Calculations on CoAl7 (Fm-3m) with HSE06 (remark: doubtful: a missing or small moment may come from starting with too little spin, or none) yield a ΔHf of 0.02 eV/atom.